First-principles data

DyCu2In (Fm-3m) was studied in r²SCAN, where its wavelength (dip in reflectance) equals 440 nm and its reflectance (dip in reflectance) equals 41 %.
Within r²SCAN, Ti4C2BiSb (P-6m2, No. 187) is found to have a wavelength (dip in reflectance) of 480 nm and a reflectance (dip in reflectance) of 41 %.
La2IrZn2 (C2/m) was studied in r²SCAN, where its wavelength (dip in reflectance) equals 500 nm and its reflectance (dip in reflectance) equals 43 %.
Within r²SCAN, LuThPt2 (Amm2, No. 38) is found to have a wavelength (dip in reflectance) of 560 nm and a reflectance (dip in reflectance) of 38 %.
Within r²SCAN, TiAu2Zn (Fm-3m, No. 225) is found to have a wavelength (dip in reflectance) of 570 nm and a reflectance (dip in reflectance) of 37 %.
La2NiAu3Ga4 (P-4m2, No. 115) was studied in r²SCAN, where its wavelength (dip in reflectance) equals 420 nm and its reflectance (dip in reflectance) equals 40 %.
BaCu2SnGe (P4/nmm) was studied in r²SCAN, where its wavelength (dip in reflectance) equals 480 nm and its reflectance (dip in reflectance) equals 35 %.
SrNi2Al (P63/mmc) was studied in r²SCAN, where its wavelength (dip in reflectance) equals 420 nm and its reflectance (dip in reflectance) equals 47 %.
Within r²SCAN, Sr2CuZn3Ge4 (P-4m2, No. 115) is found to have a wavelength (dip in reflectance) of 580 nm and a reflectance (dip in reflectance) of 43 %.
Within r2SCAN+rVV10, CaLa2YBi4 (P2/m, No. 10) is found to have a wavelength (dip in reflectance) of 520 nm and a reflectance (dip in reflectance) of 29 %.
La5Cu4Ag (P4/mmm, No. 123) was studied in r²SCAN, where its wavelength (dip in reflectance) equals 560 nm and its reflectance (dip in reflectance) equals 48 %.
Within r²SCAN, Ca2YPt4Ge3 (P-4m2, No. 115) is found to have a wavelength (dip in reflectance) of 470 nm and a reflectance (dip in reflectance) of 39 %.
Within r²SCAN, BaCa2PdO5 (Immm, No. 71) is found to have a wavelength (dip in reflectance) of 570 nm and a reflectance (dip in reflectance) of 15 %.
ScFe6Sn6 (P6/mmm, No. 191) was studied in r²SCAN, where its wavelength (dip in reflectance) equals 500 nm and its reflectance (dip in reflectance) equals 47 %.
LuRuB2 (Pnma, No. 62) was studied in r²SCAN, where its wavelength (dip in reflectance) equals 450 nm and its reflectance (dip in reflectance) equals 41 %.
Within r²SCAN, Sc5TeSe5 (C2/m, No. 12) is found to have a wavelength (dip in reflectance) of 650 nm and a reflectance (dip in reflectance) of 11 %.
Within r²SCAN, BaInSn (P3m1, No. 156) is found to have a wavelength (dip in reflectance) of 560 nm and a reflectance (dip in reflectance) of 37 %.
Within r²SCAN, Sr2CuZn3Sn4 (P-4m2) is found to have a wavelength (dip in reflectance) of 670 nm and a reflectance (dip in reflectance) of 48 %.
ZrPd2In2 (Pmmn, No. 59) was studied in r²SCAN, where its wavelength (dip in reflectance) equals 390 nm and its reflectance (dip in reflectance) equals 43 %.
Ti4C2ON (P2/m) was studied in r²SCAN, where its wavelength (dip in reflectance) equals 490 nm and its reflectance (dip in reflectance) equals 29 %.
Within r²SCAN, NiCuP (F-43m, No. 216) is found to have a wavelength (dip in reflectance) of 460 nm and a reflectance (dip in reflectance) of 30 %.
Within r²SCAN, La2Pd3CuP4 (P-4m2) is found to have a wavelength (dip in reflectance) of 660 nm and a reflectance (dip in reflectance) of 37 %.
CrCoRh4Ga2 (P4/mmm, No. 123) was studied in r²SCAN, where its wavelength (dip in reflectance) equals 420 nm and its reflectance (dip in reflectance) equals 49 %.
Within r²SCAN, Pt6Ga2B (Fm-3m, No. 225) is found to have a wavelength (dip in reflectance) of 460 nm and a reflectance (dip in reflectance) of 51 %.
Sr2PdBr (P2_1/m, No. 11) was studied in r2SCAN+rVV10, where its wavelength (dip in reflectance) equals 400 nm and its reflectance (dip in reflectance) equals 23 %.
TiAuZn4 (P6/mmm) was studied in r²SCAN, where its wavelength (dip in reflectance) equals 460 nm and its reflectance (dip in reflectance) equals 40 %.
Within r²SCAN, Cu3SeS (P63mc) is found to have a wavelength (dip in reflectance) of 700 nm and a reflectance (dip in reflectance) of 5 %.
Within r²SCAN, TiTaW2 (F-43m, No. 216) is found to have a wavelength (dip in reflectance) of 710 nm and a reflectance (dip in reflectance) of 48 %.
RhPd2Al4 (Cmmm, No. 65) was studied in r²SCAN, where its wavelength (dip in reflectance) equals 390 nm and its reflectance (dip in reflectance) equals 28 %.
Within r²SCAN, Sr2Ag3In6 (P-62m) is found to have a wavelength (dip in reflectance) of 480 nm and a reflectance (dip in reflectance) of 57 %.
Within r²SCAN, La5ScAg6 (Immm) is found to have a wavelength (dip in reflectance) of 570 nm and a reflectance (dip in reflectance) of 47 %.
Within r2SCAN+rVV10, Zr2PS2 (R-3m, No. 166) is found to have a wavelength (dip in reflectance) of 560 nm and a reflectance (dip in reflectance) of 22 %.